compound & case & method & cell length a [Å] & average distance from each atom to its closest neighbor [Å] & thickness between the outermost atoms [Å] & center-to-center interlayer distance [Å] \\
\hline
GaInSeTe & ultrathin sheet, two layers, parallel, Se over a hollow & PBE+D3(BJ) & 4.043 & 2.639 & 13.62 & 8.378 \\